DFT-PBEsol gives YAl3B2N6 (P3m1) a theoretical band gap of 0.00 eV.
DFT-HSE06 gives ZrSiC2 (Cm) a theoretical band gap of 1.01 eV.